| crystal | symmetry | case | functional | result |
|---|---|---|---|---|
| MnGe3I8 | R-3m | - | r2SCAN+U+rVV10 | Mn spin moment magnitude (with SOC) 4.62 μ_B |
| Pd5GaP | P4/mmm | - | r²SCAN | reflectance at 450 nm 61 %; reflectance at 550 nm 66 %; reflectance at 633 nm 62 %; reflectance at 650 nm 62 % |
| La6PdAg5 | Cmmm | - | r²SCAN | elastic tensor component C11 77.4 GPa; elastic tensor component C12 44.0 GPa; elastic tensor component C13 46.8 GPa; elastic tensor component C22 82.0 GPa; elastic tensor component C23 47.0 GPa; elastic tensor component C33 78.4 GPa |
| Mg4RhGa | I4/mcm | - | r²SCAN | calculated energy gap 0.0 eV |
| K2Li2USe4 | C2/m | - | r2SCAN+rVV10 | U spin moment magnitude (with SOC) 1.85 μ_B; total spin moment M_spin with spin–orbit coupling (SOC) 1.88 μB per formula unit |
| BaBi15Ti12O48 | P1 | - | HSE06 | calculated Eg (with SOC) 0.83 eV |
| C14 CeOs2 | - | Os-189 Mossbauer data | r²SCAN | average isomer shift relative to a ¹⁸⁹Ir source -1.46 mm/s |
| YAg4Ga2 | Cmmm | - | r²SCAN | reflectance at 450 nm 50 %; reflectance at 550 nm 67 %; reflectance at 633 nm 69 %; reflectance at 650 nm 69 % |